crystal  symmetry  method  remark  ΔEf [eV/atom]
RbAu3Se2  #164  GGA-PBEsol  -  -0.37
Sn4SSe7  Cm  SCAN  doubtful: it includes the strain energy of another functional's geometry  -0.37
BaIrGa2  #194  vdW-DF-cx  doubtful: it includes the strain energy of another functional's geometry  -0.49
Zr3Ni4BiAsSb2  #23  DFT-LDA  doubtful: it includes the strain energy of another functional's geometry  -0.54